polar orthorhombic HfO₂ whose cation sites are 6.25% Al and 3.12% Si, with 1.56% of the O sites vacant to compensate, zero stress, one Hf₂₉Al₂SiO₆₃ special quasirandom structure (SQS)
functional: GGA-PBEsol
remark: not checked against measurements; uncertain, as one strain is very soft
Hill-averaged bulk modulus: 196 GPa
Hill-averaged shear modulus: 70 GPa

dissociation of WOF₂ into WOF and F in the gas phase
functional: ωB97M-V//ωB97X-D3(BJ)
remark: not checked against measurements
energy required to break the bond at T = 0 K: 6.20 eV

reaction between Si(OH)₂(NH₂)(OSiH₃) and H₃PO₄ in aqueous solution giving Si(OH)₂(NH₂)(OP(O)(OH)₂) and SiH₃(OH), 1 M undissociated species in pure water, implicit solvent only
functional: r2SCAN-D4/SMD//B3LYP-D4
remark: checked against only a few measurements
change in Gibbs energy on reaction at 25 °C: -4.4 kJ/mol

wurtzite Zn₀.₆₇Mg₀.₃₃O alloyed with Sr at 8.33% of the cation sites, zero stress, one Zn₂₈Mg₁₆Sr₄O₄₈ special quasirandom structure (SQS)
functional: r2SCAN+rVV10
remark: not checked against measurements
lattice parameter a: 3.302 angstrom
unit-cell edge c: 5.197 angstrom

gaseous thiophene, S atom (bonded to 2 C), molecule in vacuo
functional: r2SCAN ΔSCF on r2SCAN+rVV10 geometries
vacuum-referenced S 2p3/2 core-level binding energy calibrated against one experimental peak: 169.84 eV
shift in S 2p3/2 core ionisation energy relative to sulfur attached to 2 H in H₂S gas: -0.36 eV
initial-state S 2p3/2 chemical shift referenced to S bonded to 2 H atoms in the free H₂S molecule: 0.57 eV
electronic relaxation part of the sulfur 2p3/2 XPS shift, referenced to S attached to 2 H in H₂S vapour: -0.93 eV

low-density amorphous InGaZnO₄ (5.24 g/cm³), Ga atom (neighbours O at 1.80, 1.86 and 1.88 Å; H at 1.64 Å; nearest metal Zn at 2.98 Å; 1.64 Å from the defect) at an O vacancy holding two H (charge 0; as two H on metals; the missing O was bonded to 2 Ga and 1 Zn; nearest metals Ga at 1.7 Å, Ga at 1.9 Å, Zn at 3.4 Å, In at 3.9 Å and Ga at 4.1 Å)
functional: LAK ΔSCF on r2SCAN geometries
remark: not checked against measurements; a learned potential made the glass
ΔE_B(Ga 2p) with respect to the pristine-film Ga average: 0.16 eV

a-InGaZnO (In:Ga:Zn = 1:1:4), Zn atom (bonded to 4 O; 3.19 Å from the defect) at interstitial H (charge -1; as a hydroxyl; nearest metals Ga at 2.4 Å, Zn at 2.5 Å, Zn at 2.6 Å, Ga at 2.8 Å and Ga at 3.0 Å)
functional: r²SCAN
remark: not checked against measurements; a learned potential made the glass; it may ionize in a larger cell; metals trap two of the electrons, and in HSE06 such forms are almost never as stable as charge +1; without the cell's charged background, about 0.2 eV higher per unit of positive charge; with the core hole its sign may differ
Zn 1s binding energy shift without final-state effects, relative to the Zn average in the defect-free film: -0.18 eV
initial-state contribution to the Zn 1s binding energy shift, referenced to the same atom with no defect present: -0.05 eV

AlMe2(OiPr) adsorbed on bare rutile TiO2(110), coverage 0.87 × 10¹⁴ cm⁻², molecular state
functional: ωB97M-V//r2SCAN+rVV10
remark: not checked against measurements; depends on the slab's thickness; counts from the monomer, though the vapour can be largely dimers; at best metastable, as a reacted form is lower in r2SCAN+rVV10
ΔE_ads (negative means binding): -2.85 eV